Computed values

Calculations on TaLaN3 (Imma) with HSE yield a calculated Eg of 0.00 eV. With r²SCAN, we obtain for Ir3Rb2O8 (C2/m) a calculated Eg of 0.30 eV.